DFT results

| formula | system | method | remark | size of the quadrupole coupling C_Q of ¹⁷O (mean over 48 sites) [MHz] | size of the quadrupole coupling C_Q of ¹⁷O (lowest of 48 sites) [MHz] | size of the quadrupole coupling C_Q of ¹⁷O (highest of 48 sites) [MHz] | scatter (1σ) of the size of the quadrupole coupling C_Q of ¹⁷O (over 48 sites) [MHz] | size of the quadrupole coupling C_Q of ¹⁷O (mean over the 3 sites where it's bonded to 1 Ga and 2 Zn) [MHz] | size of the quadrupole coupling C_Q of ¹⁷O (mean over the 3 sites where it's bonded to 2 In and 1 Ga) [MHz] |
|---|---|---|---|---|---|---|---|---|---|
| glassy InGaZnO₄ | O atom (of those within 4 Å) whose 1s level changes most at an O vacancy holding one H (charge +1) | HSE06 on r2SCAN geometries | such values missed their lab check; a learned potential made the glass; some sites aren't minima in HSE06; some sites include a lasting rearrangement of the glass | 3.72 | 1.20 | 7.10 | 1.56 | 4.37 | 5.72 |